[MACE-MPA-0 (machine-learned potential)] ZrNiSi2 (Pmn21), +1.6% biaxial strain in the (001) plane, other dimensions held: strain energy per atom = 8.253 meV atom⁻¹, ⟨σ_∥⟩ (tension positive) = 5.517 GPa
[DFT-PBE] In3PAsSb (Imm2), +1.5% biaxial strain in the (001) plane: strain energy per atom = 2.455 meV atom⁻¹, ⟨σ_∥⟩ (tension positive) = 0.949 GPa